Computed values

## ordered In0.3Ga0.7 [C2/m]
r2SCAN meta-GGA results
Ga 4p orbital occupancy per atom: 1.9
band center ε_4p − E_F of occupied Ga states: -3.75 eV

## Ho3Pt intermetallic [Pnma]
r2SCAN meta-GGA results
remark: 4f levels left out
electronic density of states N(E_F) with SO coupling: 0.93 per eV per atom